First-principles data

At the VASP (LAK) level, the Ge-on-GaInAs2 heterojunction with cation-first stacking and a strain of −1% in the GaInAs2 (remark: positive if it keeps its carrier in the second material) shows a ΔEv of -0.710 eV and a ΔECB of 0.173 eV.